HSE06-D3(BJ)//r2SCAN+rVV10 with a ωB97M-V cluster correction predicts that the reaction Si-H* + Ru(dmpd)2 → Si-Ru(dmpd)* + Hdmpd (with further changes of bonds; Ru(dmpd)2 = bis(2,4-dimethylpentadienyl)ruthenium) on Si(100)-(2×1):H with one H per dimer atom (supercell area of 1.18 nm²) (remark: not checked against measurements) has a reaction energy from the separated reactants to the adsorbed products of -0.68 eV. RPBE//r2SCAN+rVV10 predicts that H2O adsorbed on a full inhibitor layer of diethyl sulfide (bound by Et2S → C2H5S* + C2H5*; 2.7 per nm²) on bare W(110) (1.48 nm² cell) (remark: r2SCAN+rVV10 missed its lab check on layers' densities and losses; the reference surface relaxed to a lower form) has a molecular adsorption energy (negative if bound) of 0.17 eV. transition-state theory on r2SCAN+rVV10 gives the reaction Ru(tmm)(CO)3 → Ru(tmm)(CO)2* + CO* (Ru(tmm)(CO)3 = tricarbonyl(trimethylenemethane)ruthenium) at a full inhibitor layer of butylsilane (bound by SiH3(nBu) → SiC4H11* + ½ H2; 5.6 per nm²), less one molecule per cell, on clean TiN(100) surface (lateral cell area 1.78 nm², under 10 Pa of gas) (remark: not checked against measurements; an unconfirmed saddle; with estimated vibrations) an Arrhenius activation energy for reaction from the adsorbed state (250 °C) of 1.87 eV, a log10 A (s⁻¹), reaction from the adsorbed state, 250 °C of 11.3, a log10 of the first-order rate constant for reaction of the adsorbed species, in s⁻¹, at 250 °C of -6.7, a log10 k_r (reverse reaction, k_r in s⁻¹) at 250 °C of 9.3 and a log10 of the forward rate per site in s⁻¹ at 250 °C, ignoring the reverse reaction of -16.2. optB88-vdW//r2SCAN+rVV10 gives the reaction [C4H9O3P]H* + MoO2Cl2 → [C4H9O3P]MoO2Cl* + HCl at a full inhibitor layer of butylphosphonic acid (bound by BuPO3H2 + OH* → PC4H10O3* + H2O; 1.4 per nm²) on W native oxide, modeled as a-WO3 with 4.1 OH/nm² (supercell area of 1.46 nm²) (remark: not checked against measurements; one patch of a glass that a learned potential made) an E_TS relative to the separated reactants of -0.23 eV, an E_a from the adsorbed state of 0.60 eV, a reaction energy from the separated reactants to the adsorbed products of -0.52 eV and a ΔE, separated reactants → separated products of -0.15 eV. transition-state theory on rev-vdW-DF2//r2SCAN+rVV10 predicts that the reaction C4H9S* → C4H9* + S* at a full inhibitor layer of butanethiol (bound by BuSH → C4H9S* + H*; 3.6 per nm²) on bare CoSi2(111) with the surface stacking sequence Si/Co/Si (supercell area of 1.10 nm²) (remark: r2SCAN+rVV10 missed its lab check on layers' densities and losses; the products may lie far above their lowest places; with estimated vibrations) has a log10 k_r (reverse reaction, k_r in s⁻¹) at 250 °C of -7.4. optB88-vdW//r2SCAN+rVV10 predicts that the reaction O-[C4H12NSi]* + MoO2Cl2 → O-MoOCl2(O[C4H12NSi])* at a full inhibitor layer of bis(dimethylamino)dimethylsilane (bound by SiMe2(NMe2)2 + H* → SiC4H12N* + C2H7N; 1.7 per nm²) on amorphous HfO2 with 6.7 OH per nm² (1.19 nm² cell) (remark: not checked against measurements; one patch of a glass that a learned potential made) has a reaction energy from the separated reactants to the adsorbed products of -1.14 eV. transition-state theory on rev-vdW-DF2//r2SCAN+rVV10 predicts that the reaction Ru(acac)3 → Ru(acac)2* + acac* (Ru(acac)3 = tris(acetylacetonato)ruthenium) at a full inhibitor layer of bis(dimethylamino)dimethylsilane (bound by SiMe2(NMe2)2 → SiC6H17N2* + ½ H2; 1.9 per nm²) on bare (0001) face of ruthenium (lateral cell area 1.57 nm², under 10 Pa of gas) (remark: not checked against measurements; a structure isn't fully relaxed; a surface atom is drawn up, over an unknown barrier; from a constrained structure, not a true saddle; with estimated vibrations) has a log10 of the first-order rate constant for reaction of the adsorbed species, in s⁻¹, at 250 °C of -44.9. rev-vdW-DF2//r2SCAN+rVV10 gives trichloro(cyclopentadienyl)hafnium adsorbed on a full inhibitor layer of acetic acid (bound by AcOH → C2H3O2* + ½ H2; 6.7 per nm²) on bare (111) face of copper (supercell area of 1.48 nm²) (remark: not checked against measurements) a molecular adsorption energy (negative if bound) of -0.37 eV.